Calculated properties

| Compound | Space group | System | Functional | Remark | Result |
|---|---|---|---|---|---|
| reaction Rh(C2H4)2(Cp)* → Rh(cyclo[CCHCHCHCH])(C2H4)2* + H* on Rh(111) precovered with 12.7 H per nm² | - | 1.57 nm² cell | RPBE//rev-vdW-DF2 | any barrier to entering the layer is left out | energy of the transition state relative to the gas-phase reactant 0.96 eV |
| amorphous ternary oxide containing indium and gallium in a mole ratio of 1 to 1 | - | Ga atom (bonded to 4 O; to 5 O without the defect; 3.94 Å from the defect) at an O vacancy (charge +2; the missing O was bonded to 4 In; nearest metals In at 2.1 Å, In at 2.2 Å, In at 2.5 Å, In at 2.7 Å and Ga at 3.7 Å) | HSE06 on r2SCAN geometries | such values missed their lab check; a learned potential made the glass | quadrupole coupling C_Q of ⁷¹Ga -20.8 MHz |
| cubic Sc2O3 | - | H interstitial, charge +1, C1 symmetry, atom: the defect's H, with 1 O and 1 Sc as neighbours | r2SCAN meta-GGA | - | bond angle O-H-Sc 79 degrees; distance H···O (to the nearest acceptor that the O-H faces) 1.69 Å; distance O···O (to the nearest acceptor that the O-H faces) 2.57 Å; angle O-H···O (to the nearest acceptor that the O-H faces) 145 degrees |
| RhSi | P2_13 | freestanding nanowire (growth direction [100], diameter 1.06 nm), 32 atoms per repeat, as Rh16Si16 | r2SCAN meta-GGA | - | density of states at the Fermi level 0.284 states/(eV atom) |
| WSi2 | I4/mmm | Pt dopant on a Si site | r2SCAN meta-GGA | not checked against measurements | formation energy relative to that of Pt's most stable site (extreme W-rich limit, where a native defect costs no energy) 0.00 eV; formation energy relative to that of Pt's most stable site (extreme Si-rich limit, where a native defect costs no energy) 4.25 eV; formation energy relative to that of Pt's most stable site (chemical potentials midway between their two extremes) 0.12 eV |
| α-quartz SiO2 | P3221 | Pb on Si's site, charge +1, spin 1/2, about C1 symmetry, nucleus: Si with 4 O at 1.58 to 1.70 Å, 1.7 Å from the atom with the most spin | r2SCAN on HSE06 geometries | HSE06, which gave the structure, may spread the hole too far; the isotropic part lacks core polarization | isotropic ²⁹Si hyperfine coupling a 30.6 MHz; axial ²⁹Si hyperfine coupling b (A∥ = a + 2b) 0.47 MHz |
| reaction of SiH3-NHSiH3 (H-rich nitride or polysilazane model cluster) with OH⁻ in water to break the Si–N bond | - | 3 further explicit waters, etchant at 1 mol/L, associative path | ωB97M-V/SMD//B3LYP-D4 | this method missed its lab check | electronic energy of the reactant complex relative to the separated reactants -24.1 kJ/mol; electronic energy of the first transition state relative to the separated reactants (Si-O forms) -20.7 kJ/mol; electronic energy of the intermediate relative to the separated reactants (adduct) -52.5 kJ/mol; electronic energy of the second transition state relative to the separated reactants (Si-N breaks and H transfer) -13.1 kJ/mol; electronic energy of the product complex relative to the separated reactants -87.1 kJ/mol |
| N2 adsorbed on Si-terminated C49-TiSi2(021) (axes a < c < b) | - | - | rev-vdW-DF2 | this method missed its lab check | adsorption energy (negative if bound) -0.41 eV; formation energy (against NH3(g) and H2(g)) 1.28 eV |